First-principles data

compound & space group & system & functional & remark & result & experimental value \\
\hline
monoclinic In$_{4}$Al$_{2}$N$_{5}$As & Cm, #8 & neutral As antisite on the In site (AsIn) (site 3 of 4), 36-atom cell & r2SCAN+rVV10 & - & electronic density of states near the Fermi level (within about 0.4 eV) 0.076 states/eV per atom & - \\
monoclinic SnGe$_{5}$SSe$_{5}$ & Pm, #6 & neutral Ge antisite on the Se site (GeSe) (site 3 of 5), 24-atom cell, from the pure elements & DFT (LDA) & doubtful: it includes the strain energy of another functional's geometry & formation enthalpy 1.65 eV & - \\
YWB4 & Pbam & - & DFT-r2SCAN & - & atomic volume 10.6 Å^3/atom & - \\
monoclinic ScBi$_{3}$O$_{6}$ & P2$_{1}$/c, #14 & (010) face, 12.3 Å film & DFT-PBEsol & doubtful: the cell isn't fully relaxed & computed band gap 2.21 eV & - \\
rhombohedral Cu$_{3}$Al$_{2}$ & R$\bar{3}$m, #166 & (10$\bar{1}$1) face, 7.0 Å film & DFT-PBEsol & doubtful & electronic density of states near the Fermi level (within about 0.2 eV) 0.356 states/eV per atom & - \\
monoclinic ordered In$_{0.5}$Ga$_{0.125}$Al$_{0.375}$P & Cm, #8 & substitutional Sn impurity at the Al site (SnAl) (site 2 of 2), 1 in 6 & DFT-r2SCAN & - & lattice parameter along the a axis 13.98 angstrom; lattice parameter b 8.098 angstrom; c lattice constant 7.013 angstrom; average distance from the dopant site to its 4 nearest neighbors 2.564 angstrom; change in cell volume per atom 1.970 % & - \\
orthorhombic MgLaNO & Pmc2$_{1}$, #26 & neutral N vacancy (VN), 32-atom cell, from the pure elements & DFT-PBEsol & - & formation enthalpy 2.53 eV & - \\
orthorhombic Ca$_{2}$CuO$_{3}$ & Immm, #71 & substitutional Pt impurity at the Cu site (PtCu), 11.1% Pt & vdW-DF-C09 & - & electronic density of states near the Fermi level (within about 0.4 eV) 0.116 states/eV per atom & - \\
CoCu7 & P21/m & (010) surface, 3.7 Å film & DFT-r2SCAN & - & γ$_{surf}$ 1.86 J m⁻² & - \\
RhPt2Zn4 & I4/mmm & Al substituting for Zn, 25% Al & DFT-HSE06 & - & electronic density of states near the Fermi level (within about 0.4 eV) 0.204 states/eV per atom & - \\
WMo3Ge5Si3 & P4mm & neutral Si-on-Mo antisite (next to 9 Ge and 1 Si), 48-atom cell & r2SCAN+SOC & - & electronic density of states near the Fermi level (within about 0.4 eV) 0.225 states/eV per atom & - \\
tetragonal HfFeNiSi$_{2}$ & I$\bar{4}$m2, #119 & (100) face, 7.4 Å film & DFT-HSE06 & - & electronic density of states near the Fermi level (within about 0.2 eV) 0.332 states/eV per atom; spin polarisation in the vicinity of the Fermi level 24.53 %; largest atomic spin magnetic moment 2.568 μB & - \\
orthorhombic KAuO$_{2}$ & Cmcm, #63 & (100) face, 10.8 Å film & r2SCAN+D4 & - & IP 3.95 eV & - \\
2H-MoS$_{2}$ & P6$_{3}$/mmc, #194 & substitutional Cu impurity at the Mo site (CuMo), 25% Cu & rVV10 & - & computed energy of the lowest unoccupied state relative to the highest occupied state 0.000 eV & - \\
BaMg2S3 & Immm & - & WC & - & computed band gap 1.92 eV & - \\
triclinic Sb$_{6}$Se$_{4}$Te$_{5}$ & P$\bar{1}$, #2 & neutral interstitial H (H$_{i}$), 30-atom cell & HSE06+D3(BJ) & - & computed energy of the lowest unoccupied state relative to the highest occupied state 0.000 eV & - \\
monoclinic Ca$_{2}$PtAu & P2$_{1}$/m, #11 & (010) face, 8.8 Å film & PET-MAD-S 1.6 (machine-learned potential) & - & γ$_{surf}$ 0.90 J m⁻² & - \\
monoclinic FePd$_{8}$Cu$_{2}$ & C2/m, #12 & - & DFT-r2SCAN & - & magnetic moment 0.51 μB per atom & - \\
monoclinic Ca$_{2}$IrNiO$_{6}$ & C2/m, #12 & substitutional Pd impurity at the Ir site (PdIr), 1 in 4 & r2SCANh & - & computed energy of the lowest unoccupied state relative to the highest occupied state 0.000 eV; net μ$_{spin}$ per cell 13 μB; largest atomic spin magnetic moment 1.629 μB & - \\
rhombohedral SrLa$_{3}$Rh$_{8}$ & R3m, #160 & neutral La vacancy (VLa) (next to 4 La and 12 Rh), 36-atom cell & DFT-HSE06 & - & electronic density of states near the Fermi level (within about 0.4 eV) 0.536 states/eV per atom & - \\
CaPdP & Amm2 & - & DFT-r2SCAN & - & atomic volume 19.9 Å^3/atom & - \\
MgZrAg & P4/nmm & (101) surface, 12.6 Å film & r2SCAN+SOC & - & electronic density of states near the Fermi level (within about 0.2 eV) 0.546 states/eV per atom & - \\
B19 WIr & - & (001) face, 9.6 Å film & DFT-PBEsol & - & γ$_{surf}$ 2.90 J m⁻² & - \\
YFeCo3B & P6/mmm & - & optB88-vdW & - & electronic density of states near the Fermi level (within about 0.4 eV) 0.946 states/eV per atom; spin polarisation in the vicinity of the Fermi level -30.10 %; largest atomic spin magnetic moment 2.499 μB & ordered moment 1.9 μB (for Fe, 300 K, 2c site, neutron diffraction) \\
rhombohedral OsTlCl$_{6}$ & R$\bar{3}$m, #166 & neutral Cl antisite on the Os site (ClOs), 32-atom cell & DFT (LDA) & - & computed width of the largest electronic gap close to E$_{F}$ 0.345 eV; computed energy of the lowest unoccupied state relative to the highest occupied state 0.345 eV & - \\
Ta9Nb2 & C2/m & - & HSE12 & - & electronic density of states near the Fermi level (within about 0.4 eV) 1.001 states/eV per atom & - \\
tetragonal ordered YGa$_{0.2}$Al$_{0.8}$ & P4/mmm, #123 & (110) face, 10.1 Å film & DFT-r2SCAN & - & γ$_{surf}$ 1.12 J m⁻² & - \\
trigonal ordered Ta$_{0.5}$Nb$_{0.5}$W$_{2}$ & P$\bar{3}$m1, #164 & (11$\bar{2}$0) face, 9.0 Å film & optPBE-vdW & - & computed band gap 0.00 eV & - \\
tetragonal Si$_{11}$C & P$\bar{4}$m2, #115 & neutral Si vacancy (VSi) (site 4 of 6), 48-atom cell, Si-rich & PET-MAD-S 1.6 (machine-learned potential) & - & formation enthalpy 3.45 eV & - \\
tetragonal PrZnSbO & P4/nmm, #129 & (101) face, 7.5 Å film & PET-OMat-S (machine-learned potential) & - & γ$_{surf}$ 0.58 J m⁻² & - \\
W3MoRu12 & Pmm2 & neutral Ru-on-W antisite (site 1 of 3), 32-atom cell, from the pure elements & DFT-r2SCAN & - & formation enthalpy 0.01 eV & - \\
rhombohedral CdCN$_{2}$ & R$\bar{3}$m, #166 & (10$\bar{1}$0) face, 6.1 Å film & DFT-PBEsol & - & γ$_{surf}$ 0.68 J m⁻² & - \\